According to r²SCAN on HSE06 geometries, tungsten replacing hafnium next to tin replacing hafnium (W(Hf)–Sn(Hf)) in m-HfO2 (charge 0, spin 1, about C1 symmetry, nucleus: Hf with 7 O at 2.04 to 2.25 Å, 3.41 Å from the atom with the most spin) (remark: hardly checked against measurements for such a metal; the isotropic part lacks core polarization) has an A_iso(¹⁷⁷Hf) of 5.86 MHz and a ¹⁷⁷Hf dipolar HFC A_dip (A∥ = A_iso + 2A_dip) of 0.19 MHz.